Computed values

Formula  Space group  System  Theory  DOS within ~0.2 eV of EF [states/eV per atom]
Ag2Cl3  #167  -  DFT-PBE  1.117
TaWS4  -  sheet  DFT-PBE  0.412